First-principles data

[r2SCAN+rVV10] Ru_Mo point defect in suspended monolayer 2H-MoS₂ (remark: not checked against measurements): formation energy when neutral (from hcp Ru and bcc Mo) = 3.01 eV